amorphous S39As37Se24
functional: r²SCAN with HSE06's shift
remark: a learned potential made the glass
refractive index at a wavelength of 1550 nm: 2.571

amorphous Te56As31S7Ge6
functional: r²SCAN with HSE06's shift
remark: a learned potential made the glass
refractive index at a wavelength of 1550 nm: 4.218

amorphous Te66Ge34
functional: r²SCAN with HSE06's shift
remark: a learned potential made the glass
refractive index at a wavelength of 1550 nm: 4.661

amorphous Ge28Sb17Se55
functional: r²SCAN with HSE06's shift
remark: a learned potential made the glass
refractive index at a wavelength of 1550 nm: 3.277

amorphous As5S50Te45
functional: r²SCAN with HSE06's shift
remark: a learned potential made the glass
refractive index at a wavelength of 1550 nm: 3.966

amorphous As45Se35S20
functional: r²SCAN with HSE06's shift
remark: a learned potential made the glass
refractive index at a wavelength of 1550 nm: 2.760

amorphous Sb0.6Se0.4
functional: r²SCAN with HSE06's shift
remark: a learned potential made the glass
refractive index at a wavelength of 1550 nm: 4.870

amorphous Te81Sb19
functional: r²SCAN with HSE06's shift
remark: a learned potential made the glass
refractive index at a wavelength of 1550 nm: 5.089

amorphous Sb51Se36Ge13
functional: r²SCAN with HSE06's shift
remark: a learned potential made the glass
refractive index at a wavelength of 1550 nm: 4.552

amorphous S74As26
functional: r²SCAN with HSE06's shift
remark: a learned potential made the glass
refractive index at a wavelength of 1550 nm: 2.365

amorphous Se60Ge35As5
functional: r²SCAN with HSE06's shift
remark: a learned potential made the glass
refractive index at a wavelength of 1550 nm: 2.700

amorphous Si19As15Se66
functional: r²SCAN with HSE06's shift
remark: a learned potential made the glass
refractive index at a wavelength of 1550 nm: 2.353

amorphous Se57Sb35Ge8
functional: r²SCAN with HSE06's shift
remark: a learned potential made the glass
refractive index at a wavelength of 1550 nm: 3.347

amorphous Sb36Se33Ge31
functional: r²SCAN with HSE06's shift
remark: a learned potential made the glass
refractive index at a wavelength of 1550 nm: 4.580

amorphous Te86Ge9Sb5
functional: r²SCAN with HSE06's shift
remark: a learned potential made the glass
refractive index at a wavelength of 1550 nm: 4.848

amorphous Te53Ge32Se15
functional: r²SCAN with HSE06's shift
remark: a learned potential made the glass
refractive index at a wavelength of 1550 nm: 4.076

amorphous Sb38Te30Ge19Ag13
functional: r²SCAN with HSE06's shift
remark: a learned potential made the glass
refractive index at a wavelength of 1550 nm: 5.673

amorphous Sb5Te65S30
functional: r²SCAN with HSE06's shift
remark: a learned potential made the glass
refractive index at a wavelength of 1550 nm: 4.358

amorphous Te83Ge10S7
functional: r²SCAN with HSE06's shift
remark: a learned potential made the glass
refractive index at a wavelength of 1550 nm: 4.635

amorphous Te74In18Ga8
functional: r²SCAN with HSE06's shift
remark: a learned potential made the glass
refractive index at a wavelength of 1550 nm: 4.005

amorphous As45Ge20Se35
functional: r²SCAN with HSE06's shift
remark: a learned potential made the glass
refractive index at a wavelength of 1550 nm: 3.267

amorphous Te36Si30Ge18Se16
functional: r²SCAN with HSE06's shift
remark: a learned potential made the glass
refractive index at a wavelength of 1550 nm: 3.186

amorphous Ge13Te53Se34
functional: r²SCAN with HSE06's shift
remark: a learned potential made the glass
refractive index at a wavelength of 1550 nm: 3.870

amorphous Ge46Te32Si22
functional: r²SCAN with HSE06's shift
remark: a learned potential made the glass
refractive index at a wavelength of 1550 nm: 4.493

amorphous Ge39Se38Si23
functional: r²SCAN with HSE06's shift
remark: a learned potential made the glass
refractive index at a wavelength of 1550 nm: 3.535

amorphous As50Se33Ge17
functional: r²SCAN with HSE06's shift
remark: a learned potential made the glass
refractive index at a wavelength of 1550 nm: 3.344

amorphous Te52Ge48
functional: r²SCAN with HSE06's shift
remark: a learned potential made the glass
refractive index at a wavelength of 1550 nm: 4.724

amorphous Ge44Se32As24
functional: r²SCAN with HSE06's shift
remark: a learned potential made the glass
refractive index at a wavelength of 1550 nm: 3.856

amorphous Te59As25Ge11Ga5
functional: r²SCAN with HSE06's shift
remark: a learned potential made the glass
refractive index at a wavelength of 1550 nm: 4.252

amorphous S36Te33Ge31
functional: r²SCAN with HSE06's shift
remark: a learned potential made the glass
refractive index at a wavelength of 1550 nm: 3.078

amorphous Se58Ge27Sn15
functional: r²SCAN with HSE06's shift
remark: a learned potential made the glass
refractive index at a wavelength of 1550 nm: 3.028

amorphous Ge6Te59Se35
functional: r²SCAN with HSE06's shift
remark: a learned potential made the glass
refractive index at a wavelength of 1550 nm: 4.302